Simulation summary

Compound  Space group  System  Theory  Remark  Result
Al₂O₃/In₀.₅Ga₀.₅As(110) interface  -  As atom (bonded to 2 Ga at 2.44 to 2.47 Å and 1 In at 2.63 Å; 1.6 Å from the defect's centre; 0.6 Å into the In0.5Ga0.5As from the interface) at an As dangling bond (backed by two Ga and one In) with added F (charge -2; 1.7 Å into the In0.5Ga0.5As from the interface) in a stack  r2SCAN ΔSCF on HSE06 geometries  atoms' shifts narrowly missed their lab check; one small model of the interface; the alloy is an ordered stand-in; the passivant doesn't stay bonded at the defect; the defect has rebonded away from its first site  As 3d binding energy shift referenced to the average in the interior of defect-free In₀.₅Ga₀.₅As -0.84 eV
zinc-blende GaAs  F-43m  Be on Ga's site next to Ga on As's site, charge -1, atom: As with 1 Be at 2.21 Å and 3 Ga at 2.46 to 2.47 Å, 2.2 Å from the defect  r2SCAN ΔSCF  such values missed their lab check; one k-point can split like atoms by about 0.3 eV  As 3d XPS chemical shift relative to the defect-free host -0.28 eV; As 3d initial-state CLS vs. defect-free bulk -0.32 eV; screening contribution to the As 3d binding-energy shift with respect to the pristine crystal 0.04 eV
zincblende aluminum arsenide  F4̄3m  Hᵢ–v_{As} complex, charge 0, atom: As with 4 Al at 2.47 to 2.53 Å, 3.8 Å from the defect  r2SCAN ΔSCF  such values missed their lab check; one k-point can split like atoms by about 0.3 eV  As 3d XPS chemical shift relative to the defect-free host 0.12 eV; As 3d initial-state CLS vs. defect-free bulk 0.19 eV; screening contribution to the As 3d binding-energy shift with respect to the pristine crystal -0.07 eV
cubic BAs  F-43m  As on B's site next to As on B's site, charge 0, atom: As with 2 B at 1.97 Å and 4 As at 2.39 to 2.79 Å, bonded to the defect's own As  HSE06 ΔSCF on r2SCAN geometries  such values missed their lab check; one k-point can split like atoms by about 0.3 eV; less sure, as charge may have moved towards the hole  As 3d XPS chemical shift relative to the defect-free host -1.56 eV